First-principles data

According to DD-PBE0 on HSE06 geometries, As on N's site next to Be on Ga's site in wurtzite GaN (P63mc) (charge 0, spin 1/2, about Cs symmetry, nucleus: Ga with 4 N at 1.97 to 1.98 Å, 3.14 Å from the atom with the most spin) has a quadrupole coupling eQVzz/h of ⁶⁹Ga of 7.22 MHz and a net spin on the atom (in its Voronoi cell) of -0.001 electrons.